Sc6CSe5 (C2/m)
functional: r²SCAN
intensity reflection coefficient at 450 nm: 23 %
intensity reflection coefficient at 550 nm: 17 %
intensity reflection coefficient at 633 nm: 22 %
intensity reflection coefficient at 650 nm: 24 %